CHF₃ adsorbed at the bare (010) face of β-Ga₂O₃, molecular adsorption, coverage 0.73 nm⁻² by r2SCAN+rVV10 (remark: not checked against measurements; the surface is metastable, as it has a lower form) → energy of adsorption, negative when adsorption is favorable -0.70 eV
quartz (SiO₂) in P3₂21, oxygen interstitial complexed with an arsenic atom occupying a silicon lattice site, charge -1, C1 symmetry, atom: the defect's O, with 1 Si and 1 As as neighbours by r2SCAN meta-GGA → largest wavenumber from the one-atom partial Hessian (rest of the lattice frozen) 724 1/cm, middle principal Einstein frequency of the atom with the rest of the lattice held fixed 699 1/cm, lowest principal Einstein frequency of the atom with the rest of the lattice held fixed 298 1/cm, largest wavenumber from the one-atom partial Hessian (rest of the 72-site supercell frozen, one k-point) 715 1/cm